Computed values

Formula	Case	Method	Remark	Result
antipolar Pbca ZrO₂ (010) slab in vacuum (8 cation layers)	indexed on a 10.1 × 5.3 × 5.1 Å cell, bare	r2SCAN+rVV10	not checked against measurements; the k-mesh can miss a band edge	IP (average of both sides) 8.16 eV; χ (mean of both faces) 4.56 eV; computed E_gap (counting any surface states) 3.59 eV
a free-standing (111) film of 5 cation layers cut from monoclinic (P21/c) HfO2	with 2 H2O taken up on each face per 49 Å² cell	one-shot HSE06 on r2SCAN+rVV10 orbitals and geometries	not checked against measurements; sensitive to the arrangement of H; the k-mesh can miss a band edge	IP (average of both sides) 7.57 eV; χ (mean of both faces) 1.67 eV; computed E_gap (counting any surface states) 5.90 eV
isolated slab with 8 metal-atom layers built from bulk P21/c Hf₀.₅Zr₀.₅O₂ in the (011) orientation	Hf and Zr in alternate planes, in-plane lattice relaxed, with areas as cut, bare	r2SCAN+rVV10	the same calculation in HSE06 missed its lab check; the k-mesh can miss a band edge	IP (bulk VBM, average of both sides) 6.42 eV